Computed values

Crystal & Symmetry & Functional & Result \\
\hline
Pr₄SiSe₃ & #139 & r2SCAN+rVV10 & width of the hyperbolic range of photon energy 0.00 eV; chroma C* 3; lightness L* 61; redness a* 2; yellowness b* 1; least plasma energy over polarisations 3.35 eV \\
AlZr₄N₃ & #194 & r²SCAN & phonon-limited resistivity at 300 K along the best direction in r2SCAN, with any correction for spin-orbit coupling 57.93 μΩ cm \\